Calculated properties

crystal  case  method  remark  result
Zn_i in amorphous Ru50Ta50  relaxed from the largest voids, mean over sites  RPBE on r2SCAN geometries  not checked against measurements; a learned potential made the glass; some hops end in hardly any well  solution energy at the easiest hop's saddle (against bulk Zn) 1.50 eV
Ru_i in amorphous W50Si20N30  relaxed from the largest voids, mean over sites  r2SCAN  this method missed its lab check; a learned potential made the glass; an estimate, as the glass settled further at some sites; single hops understate the barrier to diffusion  solution energy at the easiest hop's saddle (against bulk Ru) 1.75 eV
Cu_i in amorphous Ti37Al27C36  relaxed from the largest voids, mean over sites  r2SCAN  this method missed its lab check; a learned potential made the glass; an estimate, as the glass settled further at some sites; other atoms move most in some hops; single hops understate the barrier to diffusion  solution energy at the easiest hop's saddle (against bulk Cu) 0.95 eV
Ge_i in amorphous Cu50Zr50  relaxed from the largest voids, mean over sites  RPBE on r2SCAN geometries  not checked against measurements; a learned potential made the glass; other atoms move most in some hops  solution energy at the easiest hop's saddle (against bulk Ge) -0.17 eV
Zr_i in amorphous TaN  relaxed from the largest voids, mean over sites  RPBE on r2SCAN geometries  the same calculation in r2SCAN missed its lab check; a learned potential made the glass; an estimate, as the glass settled further at some sites; single hops understate the barrier to diffusion  solution energy at the easiest hop's saddle (against bulk Zr) 1.56 eV
Sn_i in amorphous TaN  relaxed from the largest voids, mean over sites  PBEsol on r2SCAN geometries  the same calculation in r2SCAN missed its lab check; a learned potential made the glass; the glass settled further at some sites; an estimate, as the glass settled further at some sites; single hops understate the barrier to diffusion  solution energy at the easiest hop's saddle (against bulk Sn) 4.25 eV
Cu_i in amorphous Ta4N5  relaxed from the largest voids, mean over sites  RPBE on r2SCAN geometries  the same calculation in r2SCAN missed its lab check; a learned potential made the glass; the glass settled further at some sites; an estimate, as the glass settled further at some sites; single hops understate the barrier to diffusion  solution energy at the easiest hop's saddle (against bulk Cu) 2.22 eV